Simulation summary

AM05 predicts that orthorhombic HgFeCd<sub>2</sub>Te<sub>4</sub> (space group Pmm2) (+2.25% strain applied along the [010] axis) has a largest spin moment on one atom of 3.209 μB.